Computed values

Within PBE, LiLaAl3 in I-4m2 is found to have a calculated electronic band gap of 0.00 eV.
orthorhombic Na2Se3 (sodium triselenide) in #36 was studied in HSE06, where its calculated electronic band gap equals 1.28 eV.
K2Pb2TeSe2 in Fdd2 was studied in HSE06, where its calculated electronic band gap equals 2.18 eV.
Within r2SCAN, tetragonal TlNd(CN)4 in #125 (remark: 4f levels left out) is found to have a calculated electronic band gap of 2.50 eV.
Within HSE06, phenakite-type lithium tetrafluoroberyllate is found to have a calculated electronic band gap of 10.06 eV.
orthorhombic Li2NiO2 was studied in HSE06, where its calculated electronic band gap equals 3.80 eV.
Within r2SCAN, tetragonal VBO4 in #141 is found to have a calculated electronic band gap of 1.34 eV.
cubic Tl2SnF6 in #225 was studied in r2SCAN+U, where its calculated electronic band gap equals 5.02 eV.
Within HSE06, rhombohedral Cs3Au3Bi2 in #166 is found to have a calculated electronic band gap of 1.53 eV.
Th3P4-type U3Sb4 was studied in r2SCAN, where its calculated electronic band gap equals 0.00 eV.
Within HSE06, rhombohedral AlHTe in #148 is found to have a calculated electronic band gap of 3.63 eV.
Within r2SCAN+rVV10, hexagonal CuNb3Se6 in #189 is found to have a calculated electronic band gap of 0.00 eV.
Within r2SCAN+rVV10, monoclinic CsHg4Cl5 in #8 is found to have a calculated electronic band gap of 2.83 eV.
CeZr2GeO8 in I-42m was studied in HSE06, where its calculated electronic band gap equals 3.49 eV.
Within HSE06, monoclinic TbNbO4 (terbium niobate) in #12 (remark: 4f levels left out) is found to have a calculated electronic band gap of 5.24 eV.
Within r2SCAN, Ba2AuBi2 in Ibam is found to have a calculated electronic band gap of 0.00 eV.
Within HSE06, Cs2SiN2 in C2/m is found to have a calculated electronic band gap of 1.91 eV.
Ge2TeSe in Pmc21 (start: r²SCAN) was studied in GW (G0W0 from r2SCAN), where its calculated electronic band gap equals 1.26 eV.
CsPbI3 in P21/m was studied in HSE06, where its calculated electronic band gap equals 2.84 eV.
triclinic CaBe2B2O6 in #1 was studied in r2SCAN, where its calculated electronic band gap equals 6.94 eV.
Cs3LuCl6 in Fm-3m was studied in HSE06, where its calculated electronic band gap equals 6.13 eV.
LiAlH4 in Pnc2 was studied in HSE06, where its calculated electronic band gap equals 4.64 eV.
Within PBE, orthorhombic Ti2VN3 in #71 is found to have a calculated electronic band gap of 0.00 eV.
tetragonal GeS2 (germanium(IV) sulfide) in #137 was studied in DD-r2SCANH with spin-orbit coupling, where its calculated electronic band gap equals 2.89 eV. Experimentally, GeS2 (phase not stated) has a band gap of 3.4 eV.